zinc-blende BeSe (F-43m) (uniaxial strain ε = +0.75% along [111]) was studied in r2SCAN, where its E(ε) − E(0) equals 0.458 meV atom⁻¹ and its uniaxial stress (tension positive) equals 1.201 GPa. Within PBEsol, BaCu2S2 (I4/mmm) (+2% biaxial strain in the (001) plane) is found to have an E(ε) − E(0) of 5.557 meV atom⁻¹ and a mean in-plane stress (negative in compression) of 2.450 GPa. MgZnSe2 (P3m1) (-1% biaxial strain parallel to (0001)) was studied in SevenNet-l3i5 (machine-learned potential), where its E(ε) − E(0) equals 1.369 meV atom⁻¹ and its mean in-plane stress (negative in compression) equals -0.868 GPa. α-Al (+0.8% biaxial strain parallel to (111)) was studied in SevenNet-l3i5 (machine-learned potential), where its E(ε) − E(0) equals 0.458 meV atom⁻¹ and its mean in-plane stress (negative in compression) equals 0.540 GPa. Within r2SCAN+rVV10, B1 CaSe (+2% biaxial strain parallel to (001), zero out-of-plane strain) is found to have an E(ε) − E(0) of 8.305 meV atom⁻¹ and a mean in-plane stress (negative in compression) of 2.506 GPa. Within Stillinger-Weber (force field), Zn2STe (R3m) (+2.25% biaxial strain in the (0001) plane) is found to have an E(ε) − E(0) of 13.95 meV atom⁻¹ and a mean in-plane stress (negative in compression) of 3.831 GPa. Within PBE, GaBAs2 (P-4m2) (-3.6% [110] uniaxial strain, lateral dimensions fixed) is found to have an E(ε) − E(0) of 11.17 meV atom⁻¹ and a uniaxial stress (tension positive) of -5.415 GPa. cubic BaF2 (Fm-3m) (uniaxial strain ε = +2.4% along [001]) was studied in PET-OMat-S+D3(BJ) (machine-learned potential), where its E(ε) − E(0) equals 2.448 meV atom⁻¹ and its uniaxial stress (tension positive) equals 1.604 GPa.